PET-OMat-S (machine-learned potential) gives NbTaCr2C4 (R-3m) an E_f of -0.17 eV atom⁻¹.
TM gives Pb₇HgSe₇Te (P3m1) (remark: doubtful: it includes the strain energy of another functional's geometry) an E_f of -0.29 eV atom⁻¹.
SG4 gives ZrHf₃Si₃Ge (Pm) an E_f of -0.95 eV atom⁻¹.
AM05 gives Pb₇SnS₈ (Fm3̄m) an E_f of -0.47 eV atom⁻¹.
PET-MAD-S 1.6+D3(BJ) (machine-learned potential) predicts that C₁₀Br₈ (P2₁/c) has an E_f of 0.11 eV atom⁻¹.
OFR2 predicts that TiNi₆Zn (P6̄m2) (remark: doubtful: it includes the strain energy of another functional's geometry) has an E_f of -0.26 eV atom⁻¹.
DFT-PBEsol gives Zn₅OTe₄ (I4̄) an E_f of -0.54 eV atom⁻¹.
PET-OMAD-S (machine-learned potential) predicts that BeZn₂SSe₂ (Imm2) has an E_f of -0.76 eV atom⁻¹.
MACE-MPA-0 (machine-learned potential) predicts that LaCu₂As₂ (P3̄m1) has an E_f of -0.63 eV atom⁻¹.
PET-OMat-S (machine-learned potential) predicts that CdSn2S3 (Cmmm) (remark: doubtful: it includes the strain energy of another functional's geometry) has an E_f of -0.42 eV atom⁻¹.
WC gives Sc₂AgZn (Cmcm) (remark: doubtful: it includes the strain energy of another functional's geometry) an E_f of -0.35 eV atom⁻¹.
DFT (r2SCAN) predicts that HfCrAl₆ (P4/mmm) (remark: doubtful) has an E_f of -0.30 eV atom⁻¹.
DFT (r2SCAN) gives CaLaIrPt (Amm2) (remark: doubtful: it includes the strain energy of another functional's geometry) an E_f of -0.81 eV atom⁻¹.
RPA@r2SCAN predicts that PbCdS2 (P4/mmm) has an E_f of -0.64 eV atom⁻¹.
DFT (LDA) predicts that PbMg₅Se₆ (C2/m) (remark: doubtful: it includes the strain energy of another functional's geometry) has an E_f of -1.12 eV atom⁻¹.
HSE06+D3(BJ) predicts that BiSbSe₂Te (P3m1) has an E_f of -0.30 eV atom⁻¹.